{"formula": "Ti-substituted Σ5 (210)[001] STGB (Al site) of CsCl-type NiAl", "case": "1.36 solute atoms/nm²", "xc": "r2SCAN meta-GGA", "remark": "not checked against measurements", "segregation energy from the same sort of site in bulk NiAl (negative if bound) at the most stable site [eV]": -0.67}
{"formula": "aqueous [Cd(H3SiO4)2(H2O)4]", "case": "octahedral, singlet, ligand bound by 2 O, protonated at O ×6; ligand, in any protonation state: silicate", "xc": "B3LYP-D4/C-PCM with no outer waters", "d(O–H) of the most positively charged hydrogen [Å]": 0.971, "ZPVE [kJ/mol]": 508.3, "coordination number of cadmium": 6}